When one impact of a neutral 25 eV Ar atom on initially adsorbate-free p(2×2) asymmetric-dimer Si(100) slab with Cl added at an areal density of 10.2 nm⁻² (incident along the normal, on a line that passes 1.55 Å from Cl 0.7 Å below the top and 1.81 Å from Cl 1.9 Å below the top, slab at 0 K) is calculated with PBEsol on r2SCAN geometries (remark: not checked against measurements; one trajectory, not a mean), the lasting change in total energy on going from the undisturbed target and free incident particle to the relaxed target plus any departed particles at rest is 1.86 eV.